Simulation summary

According to r2SCAN ΔSCF, an In atom (with a share of the trapped electrons; neighbours O at 2.15, 2.27, 2.36 and 2.39 Å; nearest metal Zn at 2.91 Å; 2.65 Å from the defect) at interstitial H (charge -1; as a hydroxyl; nearest metals Zn at 2.3 Å, Zn at 2.5 Å, In at 2.6 Å, In at 2.6 Å and In at 2.9 Å) in amorphous 3:1:2 indium-gallium-zinc oxide (remark: not checked against measurements; a learned potential made the glass; it may ionize in a larger cell; metals trap two of the electrons, and in HSE06 such forms are almost never as stable as charge +1; without the cell's charged background, about 0.2 eV higher per unit of positive charge) has a XPS chemical shift ΔEb of the In 3d level relative to its mean in the defect-free film of -0.33 eV.
According to LAK ΔSCF on r2SCAN geometries, an In atom (neighbours O at 2.01, 2.02, 2.11 and 2.12 Å; nearest metal Ga at 3.24 Å; 2.64 Å from the defect) at interstitial H (charge +1; as a hydroxyl; nearest metals Zn at 2.4 Å, In at 2.6 Å, In at 2.9 Å, In at 3.1 Å and Ga at 3.2 Å) in low-density a-InGaZnO4 model with ρ = 5.24 g·cm⁻³ (remark: not checked against measurements; a learned potential made the glass; without the cell's charged background, about 0.2 eV higher per unit of positive charge) has a XPS chemical shift ΔEb of the In 3d level relative to its mean in the defect-free film of 0.67 eV.
At the LAK ΔSCF on r2SCAN geometries level, an In atom (with a share of the trapped electrons; neighbours O at 2.12, 2.17, 2.26 and 2.37 Å; nearest metal In at 2.77 Å; 2.68 Å from the defect) at interstitial H (charge -1; as a hydroxyl; nearest metals Ga at 2.3 Å, Ga at 2.5 Å, In at 2.7 Å, Ga at 2.9 Å and In at 3.1 Å) in amorphous indium gallium oxide with an atomic In:Ga ratio of 1:2 (remark: not checked against measurements; a learned potential made the glass; metals trap two of the electrons, and in HSE06 such forms are almost never as stable as charge +1; without the cell's charged background, about 0.2 eV higher per unit of positive charge) shows a XPS chemical shift ΔEb of the In 3d level relative to its mean in the defect-free film of -0.10 eV.
At the r2SCAN ΔSCF level, a metal with a share of the trapped electrons at an O vacancy (charge 0) in amorphous indium zinc oxide with an atomic In:Zn ratio of 2:1 (remark: not checked against measurements; a learned potential made the glass; some sites may ionize in a larger cell) shows an In 3d core-level shift (CLS) averaged over 7 In sites and referenced to the mean In binding energy in the defect-free film of -0.31 eV, an In 3d CLS (min. of 7 In sites, site BE minus average In BE in the defect-free film) of -0.94 eV, an In 3d chemical shift with respect to the average In 3d binding energy in the defect-free film, highest of 7 sites where that atom is indium of 0.02 eV and a 1σ scatter in ΔEB(In 3d) over 7 sites where the atom is In of 0.33 eV.
According to LAK ΔSCF on r2SCAN geometries, an In atom (neighbours O at 2.13, 2.16, 2.17, 2.17 and 2.64 Å; H at 1.80 Å; nearest metal In at 3.22 Å; 1.8 Å from the defect) at interstitial H (charge -1; as H on metal; nearest metals In at 1.8 Å, In at 1.8 Å, In at 3.2 Å, In at 3.3 Å and In at 3.5 Å) in amorphous 10:1:1 indium-gallium-zinc oxide (remark: not checked against measurements; a learned potential made the glass; usually not the lowest form at this charge; includes a lasting rearrangement of the glass; without the cell's charged background, about 0.2 eV higher per unit of positive charge) has a XPS chemical shift ΔEb of the In 3d level relative to its mean in the defect-free film of -0.01 eV.
At the HSE06 ΔSCF on r2SCAN geometries level, an In atom (neighbours O at 2.15, 2.15, 2.21 and 2.28 Å; H at 1.75 Å; nearest metal Zn at 2.87 Å; 1.75 Å from the defect) at interstitial H (charge -1; as H on metal; nearest metals In at 1.8 Å, In at 2.5 Å, In at 2.9 Å, In at 3.2 Å and Zn at 3.3 Å) in amorphous 2:1:3 indium-gallium-zinc oxide (remark: not checked against measurements; a learned potential made the glass; usually not the lowest form at this charge; without the cell's charged background, about 0.2 eV higher per unit of positive charge) shows a XPS chemical shift ΔEb of the In 3d level relative to its mean in the defect-free film of -0.10 eV.
According to r2SCAN ΔSCF, a Te-on-O substitution in c-diindium trioxide (charge 0, atom: In with 5 O at 2.05 to 2.57 Å and 1 Te at 2.52 Å, 2.5 Å from the defect) (remark: such values missed their lab check, which had only other elements) has an In 3d core-level shift relative to the same site in the perfect crystal of 0.16 eV, an In 3d core-level binding energy shift relative to the average over In sites in the perfect crystal of 0.17 eV, an initial-state In 3d binding-energy shift with respect to the corresponding site in the pristine crystal of 0.51 eV and a final-state contribution to the In 3d core-level shift relative to the same site in the perfect crystal of -0.35 eV.
At the r2SCAN ΔSCF level, the metal atom (of those within 4 Å) whose 1s level changes most at an O vacancy (charge +2) in amorphous 1:1:2 indium-gallium-zinc oxide (remark: not checked against measurements; a learned potential made the glass; without the cell's charged background, about 0.2 eV higher per unit of positive charge; most sites include a lasting rearrangement of the glass) shows an In 3d core-level shift (CLS) averaged over 6 In sites and referenced to the mean In binding energy in the defect-free film of 0.13 eV, an In 3d CLS (min. of 6 In sites, site BE minus average In BE in the defect-free film) of -0.47 eV and an In 3d chemical shift with respect to the average In 3d binding energy in the defect-free film, highest of 6 sites where that atom is indium of 0.45 eV.